crystal & space group & system & functional & remark & result \\
\hline
As_In point defect in suspended monolayer InSe & - & - & dielectric-dependent range-separated hybrid r2SCAN & such values missed their lab check & transition level ε(+/2+) measured from the VBM 0.57 eV; transition level ε(+/2+) measured down from the CBM 2.61 eV; ε(+2/+1) vs. vacuum -6.38 eV; transition level ε(0/+) measured from the VBM 1.14 eV; transition level ε(0/+) measured down from the CBM 2.04 eV; ε(+1/0) vs. vacuum -5.81 eV \\
beta-silicon nitride & - & Rh_{Si} center, total magnetic moment 1 μB for q = -2 and 0 μB for q = -3, metastable configuration at q = -2 & DD-r2SCAN & one charge is never the lowest (negative U); the spin is unsure & transition level ε(3-/2-) measured from the VBM 5.21 eV; transition level ε(3-/2-) measured down from the CBM 1.74 eV \\
wurtzite GaN & P63mc & vacancy of Ga, net spin 3 μB at charge 0 and 2 μB at charge -1 & HISS & the spin is unsure; this method missed its lab check & transition level ε(-/0) measured from the VBM 1.84 eV; transition level ε(-/0) measured down from the CBM 2.22 eV \\
an extra Cu atom in amorphous ZrO2 & - & mean over cells' lowest sites & r2SCAN & not checked against measurements; a learned potential made the glass & transition level ε(+/2+) measured from the VBM 1.75 eV \\
monoclinic hafnia & - & Si_{Hf} center & r2SCAN with HSE06 band edges + a polaron self-interaction correction & a charge may not be stable; the host's gap may be too narrow; the carriers probably lie mostly on the host's atoms & transition level ε(0/+) measured from the VBM 0.96 eV; transition level ε(0/+) measured down from the CBM 4.73 eV \\
V atom occupying the Zr lattice site in an unsupported 1T-ZrS2 monolayer & - & - & rev-vdW-DF2 & such values missed their lab check & transition level ε(-/0) measured from the VBM 0.79 eV; transition level ε(-/0) measured down from the CBM 0.34 eV; ε(0/-1) vs. vacuum -5.80 eV; transition level ε(2-/-) measured from the VBM 1.41 eV; transition level ε(2-/-) measured down from the CBM -0.27 eV; ε(-1/-2) vs. vacuum -5.19 eV \\
substitutional Zn on the Mo site in freestanding 2H-MoS2 monolayer & - & - & rev-vdW-DF2 & such values missed their lab check & transition level ε(2-/-) measured from the VBM 2.00 eV; transition level ε(2-/-) measured down from the CBM -0.28 eV; ε(-1/-2) vs. vacuum -4.16 eV \\
polar orthorhombic zirconium dioxide & - & Au_{Zr} center & G0W0@r2SCAN + r2SCAN relaxation energies & spin-orbit coupling matters here, and is left out; less sure for a partly filled d or f shell; a charge may not be stable; the host's gap may be too narrow; not converged with the cell's size; not checked against measurements & transition level ε(0/+) measured from the VBM 1.25 eV; transition level ε(-/0) measured from the VBM 1.31 eV \\
substitutional Os on the Mo site in freestanding 2H-MoSe2 monolayer & - & - & r2SCAN+rVV10 with spin–orbit coupling & such values missed their lab check & transition level ε(+/2+) measured from the VBM -0.21 eV; transition level ε(+/2+) measured down from the CBM 1.67 eV; ε(+2/+1) vs. vacuum -5.69 eV; transition level ε(0/+) measured from the VBM 0.56 eV; transition level ε(0/+) measured down from the CBM 0.90 eV; ε(+1/0) vs. vacuum -4.92 eV \\
a vacancy of S beside a vacancy of S across the layer in free-standing monolayer 1T-SnS2 & - & - & r2SCAN+rVV10 with spin–orbit coupling & such values missed their lab check & transition level ε(+/2+) measured from the VBM 0.34 eV; transition level ε(+/2+) measured down from the CBM 1.62 eV; ε(+2/+1) vs. vacuum -6.77 eV; transition level ε(0/+) measured from the VBM 0.96 eV; transition level ε(0/+) measured down from the CBM 0.99 eV; ε(+1/0) vs. vacuum -6.15 eV \\
carbon (C) & Fd-3m, #227 & N_{C}-v_{C}, lowest-energy configuration for each charge state & HSE06 & - & transition level ε(0/+) measured from the VBM 0.87 eV; pressure dependence of the (+1/0) level above E_V, d(E_T − E_V)/dP 3 meV/GPa; linear pressure coefficient of E_CBM − ε(+1/0) 2 meV/GPa \\
α-quartz silicon dioxide & - & Pd_{Si} center, lowest-energy configuration for each charge state & HSE06 & the spin is unsure; not checked against measurements & transition level ε(-/0) measured from the VBM 2.70 eV; pressure dependence of the (0/-1) level above E_V, d(E_T − E_V)/dP 110 meV/GPa; linear pressure coefficient of E_CBM − ε(0/-1) -5 meV/GPa \\
an adatom of Pd on free-standing monolayer PdSe2 (pentagonal) & - & - & r2SCAN+rVV10 & such values missed their lab check & transition level ε(0/+) measured from the VBM -0.18 eV; transition level ε(0/+) measured down from the CBM 1.79 eV; ε(+1/0) vs. vacuum -5.80 eV; transition level ε(-/0) measured from the VBM 1.30 eV; transition level ε(-/0) measured down from the CBM 0.31 eV; ε(0/-1) vs. vacuum -4.31 eV \\
A-type lanthana & - & Sc_{La} center, lowest-energy configuration for each charge state & r2SCAN & not checked against measurements & transition level ε(-/0) measured from the VBM 4.12 eV; pressure dependence of the (0/-1) level above E_V, d(E_T − E_V)/dP 10 meV/GPa; linear pressure coefficient of E_CBM − ε(0/-1) -8 meV/GPa \\
Y on W's site beside a vacancy of S in free-standing monolayer 2H-WS2 & - & - & r2SCAN+rVV10 with spin–orbit coupling & such values missed their lab check & transition level ε(0/+) measured from the VBM -0.25 eV; transition level ε(0/+) measured down from the CBM 1.96 eV; ε(+1/0) vs. vacuum -5.97 eV; transition level ε(-/0) measured from the VBM 0.70 eV; transition level ε(-/0) measured down from the CBM 1.01 eV; ε(0/-1) vs. vacuum -5.03 eV \\
wurtzite aluminum nitride & P63mc, #186 & Ge_{Al}-v_{N}, lowest-energy configuration for each charge state & r2SCAN & not checked against measurements & transition level ε(+/2+) measured from the VBM 2.35 eV; pressure dependence of the (+2/+1) level above E_V, d(E_T − E_V)/dP -7 meV/GPa; linear pressure coefficient of E_CBM − ε(+2/+1) 49 meV/GPa \\
InGaZnO4 & P2/m & Al on Ga's site next to a vacancy of O, with its cations ordered, on the O site with 2 Ga + 2 Zn neighbours at a mean 1.99 Å, net spin 1 μB at charge +1 and 0 μB at charge 0, in a metastable form at charge +1 & HSE06 & one charge is never the lowest (negative U); the pair isn't bound at some charges & transition level ε(0/+) measured from the VBM 2.17 eV; transition level ε(0/+) measured down from the CBM 0.85 eV \\
cubic boron nitride & - & Cu_{i} center & DD-RSH-CAM & a lower state may be missing; not converged with the cell's size; less sure for a partly filled d or f shell; this method missed its lab check & transition level ε(-/+) measured from the VBM 4.58 eV; transition level ε(-/+) measured down from the CBM 1.96 eV \\
interstitial O in amorphous In-Ga-Zn oxide (In:Ga:Zn = 4:1:1) & - & at a site where it rests at charge 0 as a peroxide ion, with O bonded to In at 2.12 Å, In at 2.29 Å, and O bonded to Ga at 2.07 Å, In at 2.17 Å, In at 2.49 Å & r2SCAN & a learned potential made the glass; not checked against measurements, and a related check on crystals missed; one site in one model; includes a lasting rearrangement of the glass & transition level ε(2-/0) measured from the VBM 0.60 eV \\
additional gallium atom in the amorphous SiO2 matrix & - & average of the lowest-energy sites of the cells & PBEsol on r2SCAN geometries & not checked against measurements; a learned potential made the glass & transition level ε(+/3+) measured from the VBM 0.16 eV; transition level ε(0/+) measured from the VBM 4.51 eV \\
yttrium aluminum garnet (Y3Al5O12) & - & Mo_{i} center & HSE06 & a lower state may be missing; less sure for a partly filled d or f shell; the host's gap may be too narrow; this method missed its lab check & transition level ε(4+/5+) measured from the VBM 1.37 eV; transition level ε(4+/5+) measured down from the CBM 4.92 eV; transition level ε(3+/4+) measured from the VBM 2.64 eV; transition level ε(3+/4+) measured down from the CBM 3.66 eV; transition level ε(2+/3+) measured from the VBM 3.93 eV; transition level ε(2+/3+) measured down from the CBM 2.36 eV \\
an extra Co atom in amorphous InGaZnO4 & - & mean over cells' lowest sites & DD-PBE0 on r2SCAN geometries & not checked against measurements; a learned potential made the glass & transition level ε(2+/3+) measured from the VBM 1.38 eV \\
HZO (HfZrO4) & Pc, #7 & F_{O}-N_{O}, ordered phase of the alloy, minimum-energy defect configuration at each q & HSE06 & its two charges lie on unlike sites or axes; not checked against measurements & transition level ε(0/2+) measured from the VBM 1.76 eV; pressure dependence of the (+2/0) level above E_V, d(E_T − E_V)/dP -11 meV/GPa; linear pressure coefficient of E_CBM − ε(+2/0) 22 meV/GPa \\
a vacancy of Sn in free-standing monolayer 1T-SnSe2 & - & - & r2SCAN+rVV10 with spin–orbit coupling & the same atoms are lower as another defect; such values missed their lab check & transition level ε(-/0) measured from the VBM 1.38 eV; transition level ε(-/0) measured down from the CBM -0.30 eV; ε(0/-1) vs. vacuum -4.92 eV \\